the Al-O hydrolysis step in acidic wet etching of Al$_2$O$_3$ (modeled by the Al(OH)F(H$_2$O)-OAl(OH)$_2$(H$_2$O) cluster) with aqueous H$_3$O⁺ (with 3 extra water molecules treated explicitly, 1 mol L⁻¹ etchant, via hydrolysis) was studied in ωB97M-V/C-PCM//B3LYP-D4 (remark: this method missed its lab check; the change with temperature is unreliable; the metal has fewer neighbors than in many solids, so may react far more easily than its film; the metal may hold too few waters; ωB97M-V's barriers on metals are below measured ones; forms with a further bridge, which can be much lower, were left out), where its log10(k$_{Eyring}$/s⁻¹) per bond at 80 °C with 1 mol/L etchant equals 0.7 and its log10(k$_{Eyring}$/s⁻¹) per bond at 160 °C with 1 mol/L etchant equals 2.6. the aqueous cleavage of the Ge-Cl bond of Ge(OH)3-Cl by H3PO4 (3 further explicit waters, etchant at 1 mol/L, associative path) was studied in ωB97M-V/C-PCM//B3LYP-D4 (remark: this method missed its lab check; the change with temperature is unreliable), where its log10(k$_{Eyring}$/s⁻¹) per bond at 80 °C with 1 mol/L etchant equals 7.0 and its log10(k$_{Eyring}$/s⁻¹) per bond at 160 °C with 1 mol/L etchant equals 6.0. Within ωB97M-V/C-PCM//B3LYP-D4, the aqueous cleavage of the Si-O bond of Si(OSiH3)F2-OSiH3 (a cluster model of SiO2) by F⁻ with NH4⁺ (3 further explicit waters, etchant at 1 mol/L, its parts already together, associative path) (remark: this method missed its lab check; the change with temperature is unreliable) is found to have a log10 of the per-bond transition state theory rate in s⁻¹ at 80 °C with 1 M preformed etchant complex of 3.2. Within PBE0-D3(BJ)/SMD//B3LYP-D4, Si–N bond scission by aqueous HF/CH3COOH in the SiN_x model cluster Si(OH)$_3$-NH$_2$ (reactants plus 3 explicit H2O, preformed etchant complex conc. 1 M, associative mechanism) (remark: this method missed its lab check; the change with temperature is unreliable; ωB97M-V's Si-N barriers are far below those from measured etch rates) is found to have a log10 of the per-bond transition state theory rate in s⁻¹ at 80 °C with 1 M preformed etchant complex of 10.2. HF-induced Ge-Ge bond breaking in GeH(OH)$_2$-GeH$_3$ (a germanium cluster model) in water (explicit solvation by 3 further H2O, 1 mol dm⁻³ etchant, by an associative mechanism) was studied in r2SCAN-D4/SMD//B3LYP-D4 (remark: this method missed its lab check; the change with temperature is unreliable; ωB97M-V's barriers for Ge and SiGe are far above those from measured etch rates), where its log10(k$_{Eyring}$/s⁻¹) per bond at 80 °C with 1 mol/L etchant equals -8.4. Within LC-ωPBE-D3(BJ)/SMD//B3LYP-D4, the aqueous cleavage of the Si-Si bond of SiH3-SiH3 (a cluster model of silicon) by water (helped by HF) (with 3 extra water molecules treated explicitly, 1 mol L⁻¹ etchant, direct pathway involving no adduct) (remark: this method missed its lab check; the change with temperature is unreliable) is found to have a log10(k$_{Eyring}$/s⁻¹) per bond at 80 °C with 1 mol/L etchant of -10.7. Within ωB97M-V/C-PCM//B3LYP-D4, the wet-etch step in which aqueous HF$_2$⁻ breaks the Si-H bond of the silicon model cluster Si(SiH$_3$)F$_2$-H (explicit solvation by 3 further H2O, 1 mol dm⁻³ etchant, by an associative mechanism) (remark: this method missed its lab check; the change with temperature is unreliable) is found to have a log10(k$_{Eyring}$/s⁻¹) per bond at 80 °C with 1 mol/L etchant of 5.9. Within ωB97M-V/C-PCM//B3LYP-D4, the wet-etch reaction in which aqueous OH⁻ breaks the Ge-Ge bond of germanium modeled as a GeF$_3$-GeH$_3$ cluster (explicit solvation by 3 further H2O, 1 mol dm⁻³ etchant, by an associative mechanism) (remark: this method missed its lab check; the change with temperature is unreliable; ωB97M-V's barriers for Ge and SiGe are far above those from measured etch rates) is found to have a log10(k$_{Eyring}$/s⁻¹) per bond at 80 °C with 1 mol/L etchant of -6.3. Within ωB97M-V/C-PCM//B3LYP-D4, the aqueous cleavage of the Si-O bond of Si(OH)-O at a corner of the prism Si6O9, on the edge between its two triangles, whose other corners bear H (a cluster model of SiO2) by F⁻ (3 further explicit waters, etchant at 1 mol/L, associative path) (remark: this method missed its lab check; the change with temperature is unreliable) is found to have a log10(k$_{Eyring}$/s⁻¹) per bond at 80 °C with 1 mol/L etchant of 3.3. the aqueous Si(OH)$_3$-GeH$_3$ + HF$_2$⁻ reaction (Si–Ge cleavage, SiGe cluster model) (explicit solvation by 3 further H2O, 1 mol dm⁻³ etchant, by an associative mechanism) was studied in r2SCAN-D4/SMD//B3LYP-D4 (remark: this method missed its lab check; the change with temperature is unreliable; ωB97M-V's barriers for Ge and SiGe are far above those from measured etch rates), where its log10(k$_{Eyring}$/s⁻¹) per bond at 80 °C with 1 mol/L etchant equals 5.7. Within PBE0-D3(BJ)/SMD//B3LYP-D4, the acidic hydrolysis of Si(OH)$_3$-F with H$_3$O⁺ in aqueous solution (Si–F bond scission) (explicit solvation by 3 further H2O, 1 mol dm⁻³ etchant, by an associative mechanism) (remark: this method missed its lab check; the change with temperature is unreliable; probably too high, as the hydronium must stay beside the bond) is found to have a log10(k$_{Eyring}$/s⁻¹) per bond at 80 °C with 1 mol/L etchant of -3.1 and a log10(k$_{Eyring}$/s⁻¹) per bond at 160 °C with 1 mol/L etchant of -1.9. Ge-H bond cleavage in Ge(SiH$_3$)$_2$F-H (SiGe cluster model) by aqueous HF (explicit solvation by 3 further H2O, 1 mol dm⁻³ etchant, by an associative mechanism) was studied in ωB97M-V/C-PCM//B3LYP-D4 (remark: this method missed its lab check; the change with temperature is unreliable; ωB97M-V's barriers for Ge and SiGe are far above those from measured etch rates), where its log10(k$_{Eyring}$/s⁻¹) per bond at 80 °C with 1 mol/L etchant equals -7.7. Within DLPNO-CCSD(T)/CBS//B3LYP-D4 plus ωB97M-V/SMD solvation, the aqueous cleavage of the Ge-Si bond of GeH(OH)2-SiH3 (a cluster model of SiGe) by OH⁻ (3 further explicit waters, etchant at 1 mol/L, associative path) (remark: this method missed its lab check; the change with temperature is unreliable; ωB97M-V's barriers for Ge and SiGe are far above those from measured etch rates) is found to have a log10(k$_{Eyring}$/s⁻¹) per bond at 80 °C with 1 mol/L etchant of -1.7. Within PBE0-D3(BJ)/SMD//B3LYP-D4, the aqueous-phase reaction of HF with SiH$_2$(OH)-Si(SiH$_3$)$_3$ (Si cluster model) that breaks the Si-Si bond (explicit solvation by 3 further H2O, 1 mol dm⁻³ etchant, by an associative mechanism) (remark: this method missed its lab check; the change with temperature is unreliable) is found to have a log10(k$_{Eyring}$/s⁻¹) per bond at 80 °C with 1 mol/L etchant of 3.4. Si-Si bond cleavage in SiH$_2$(OH)-SiH(SiH$_3$)$_2$ (a cluster model of silicon) by F⁻ in aqueous solution (explicit solvation by 3 further H2O, 1 mol dm⁻³ etchant, by an associative mechanism) was studied in LC-ωPBE-D3(BJ)/SMD//B3LYP-D4 (remark: this method missed its lab check; the change with temperature is unreliable), where its log10(k$_{Eyring}$/s⁻¹) per bond at 80 °C with 1 mol/L etchant equals 2.8. Within DLPNO-CCSD(T)/CBS//B3LYP-D4 plus ωB97M-V/SMD solvation, Si–Si bond rupture on H₂O attack in aqueous medium (silicon represented by the cluster Si(SiH$_3$)$_2$(OH)–SiH$_3$) (1 further explicit water, in pure water, direct path with no adduct) (remark: this method missed its lab check; the change with temperature is unreliable) is found to have a log10(k$_{Eyring}$/s⁻¹) per bond at 80 °C in pure water of -9.9 and a log10(k$_{Eyring}$/s⁻¹) per bond at 160 °C in pure water of -7.0. the reaction of SiF$_3$–OSi(OH)$_3$ (model compound for SiO$_2$) with H$_3$PO$_4$ and the H$_3$O⁺ ion that cleaves the Si–O linkage in water (reactants plus 3 explicit H2O, preformed etchant complex conc. 1 M, associative mechanism) was studied in ωB97M-V/C-PCM//B3LYP-D4 (remark: this method missed its lab check; the change with temperature is unreliable), where its log10 of the per-bond transition state theory rate in s⁻¹ at 80 °C with 1 M preformed etchant complex equals 1.3 and its log10 of the per-bond transition state theory rate in s⁻¹ at 160 °C with 1 M preformed etchant complex equals 1.3. the aqueous oxidation of the Si-Si bond of Si(SiH3)(NH2)(OH)-SiH3 (a cluster model of silicon with nitrogen) by H2O2 (1 M etchant, +3 explicit H2O, multi-step oxidation) was studied in DLPNO-CCSD(T)/CBS//B3LYP-D4 plus ωB97M-V/SMD solvation (remark: this method missed its lab check; the change with temperature is unreliable), where its log10(k$_{Eyring}$/s⁻¹) per bond at 80 °C with 1 mol/L etchant equals -1.3. Within DLPNO-CCSD(T)/CBS//B3LYP-D4 plus ωB97M-V/SMD solvation, the aqueous cleavage of the Si-Si bond of SiH(OH)-SiH2 in the ring SiH(OH)(SiH2)3 (a cluster model of amorphous silicon) by HF2⁻ (explicit solvation by 3 further H2O, 1 mol dm⁻³ etchant, by an associative mechanism) (remark: this method missed its lab check; the change with temperature is unreliable) is found to have a log10(k$_{Eyring}$/s⁻¹) per bond at 80 °C with 1 mol/L etchant of 3.7. the wet-etch reaction in which aqueous OH⁻ breaks the Ge-Ge bond of germanium modeled as a GeH(OH)$_2$-GeH$_3$ cluster (explicit solvation by 3 further H2O, 1 mol dm⁻³ etchant, by an associative mechanism) was studied in r2SCAN-D4/SMD//B3LYP-D4 (remark: this method missed its lab check; the change with temperature is unreliable; ωB97M-V's barriers for Ge and SiGe are far above those from measured etch rates), where its log10(k$_{Eyring}$/s⁻¹) per bond at 80 °C with 1 mol/L etchant equals 2.1. Within LC-ωPBE-D3(BJ)/SMD//B3LYP-D4, the reaction of SiH$_2$(GeH$_3$)–GeH$_3$ (model compound for SiGe) with HF and the H$_3$O⁺ ion that cleaves the Si–Ge linkage in water (3 additional explicit water molecules, 1 M preassociated etchant, direct pathway without adduct formation) (remark: this method missed its lab check; the change with temperature is unreliable; ωB97M-V's barriers for Ge and SiGe are far above those from measured etch rates) is found to have a log10 of the per-bond transition state theory rate in s⁻¹ at 80 °C with 1 M preformed etchant complex of -9.4. Within r2SCAN-D4/SMD//B3LYP-D4, aqueous Hf–N bond cleavage by HF and H$_3$O⁺ in the Hf(OH)$_3$-NH$_2$ cluster model of an oxidized hafnium nitride surface (1 M pre-complexed etchant, +3 explicit H2O, new metal-ligand bond forms first) (remark: this method missed its lab check; the change with temperature is unreliable; the metal has fewer neighbors than in many solids, so may react far more easily than its film; the metal may hold too few waters; ωB97M-V's barriers on metals are below measured ones) is found to have a log10 of the per-bond transition state theory rate in s⁻¹ at 80 °C with 1 M preformed etchant complex of 5.4. the Ge–Si bond-breaking reaction of water with Ge(SiH$_3$)(OH)$_2$-SiH$_3$ (a cluster mimicking SiGe) promoted by F⁻(aq) (explicit solvation by 3 further H2O, 1 mol dm⁻³ etchant, by an associative mechanism) was studied in r2SCAN-D4/SMD//B3LYP-D4 (remark: this method missed its lab check; the change with temperature is unreliable; ωB97M-V's barriers for Ge and SiGe are far above those from measured etch rates), where its log10(k$_{Eyring}$/s⁻¹) per bond at 80 °C with 1 mol/L etchant equals -7.4. the oxidation of the Si–Si bond in the silicon cluster model Si(SiH$_3$)$_2$(OH)–SiH$_3$ by aqueous peracetic acid (1 M etchant, +3 explicit H2O, multi-step oxidation) was studied in DLPNO-CCSD(T)/CBS//B3LYP-D4 plus ωB97M-V/SMD solvation (remark: this method missed its lab check; the change with temperature is unreliable), where its log10(k$_{Eyring}$/s⁻¹) per bond at 80 °C with 1 mol/L etchant equals -3.5.